Calculated properties

rev-vdW-DF2 predicts that Ge4SSe3 (P21) (+1.2% uniaxial strain along [010]) has an energy difference ΔE with respect to the unstrained lattice of 0.162 meV per atom and a uniaxial normal stress (compression negative) of 0.274 GPa.